DFT results

r²SCAN+rVV10 gives the etch step (*N)2(*NH)SiF + FNO(g) → (*N)2SiF2 + *NH(NO) (FNO breaking the Si-N back bond (to *NH)) on β-Si<sub>3</sub>N<sub>4</sub>(0001) slab covered with 6.0 F/nm² and 6.0 NH/nm² (simulation box with 1.50 nm² in-plane area) (remark: not checked against measurements) an energy of adsorption before reaction (negative = favourable) of -0.39 eV and a relative energy of the product (separated reactants = 0) of 0.69 eV.

HSE06-D3(BJ)//r²SCAN+rVV10 predicts that the ligand transfer F* + HCOOH → HCOO* + HF, which hands HCOO to a top Zr atom (originally bonded to 5 F and 3 O) on ZrO<sub>2</sub>(-111) (monoclinic, fluorinated surface, 18.0 F/nm²) (periodic surface cell, 1.33 nm² in area) (remark: not checked against measurements; the starting site has a lower form; the surface is metastable, as it has a lower form) has an adsorption energy of the reactant in the initial state, negative when bound of -1.23 eV, a reaction energy with products still adsorbed, relative to the separated reactants of -0.31 eV and a reaction energy with the surface in its lowest-energy configuration found, separated reactants to separated products of -0.33 eV.

RPBE//r²SCAN+rVV10 gives the ligand transfer F* + TiCl4 → Cl* + TiFCl3, which hands Cl to the added Zr atom (originally bonded to 6 F; already with 2 Cl in place of as many F) on β-ZrF<sub>4</sub>(100) plus one ZrF<sub>4</sub> formula unit (periodic surface cell, 1.54 nm² in area) (remark: not checked against measurements) an adsorption energy of the reactant in the initial state, negative when bound of 1.05 eV and a reaction energy with products still adsorbed, relative to the separated reactants of 0.93 eV.

r²SCAN+rVV10 gives the reaction SnCl2(g) → SnCl2* (addition to dangling bonds; the Sn atom bridges the two sites) at the two atoms of one dimer (bare Ge and bare Ge) on 2×1-reconstructed Si(001) with all other surface sites terminated by Cl (simulation box cross-sectional area: 2.36 nm2) (remark: not checked against measurements; one of the step's bonds has already formed) a pre-reaction adsorption energy (negative = energetically favorable) of -0.92 eV.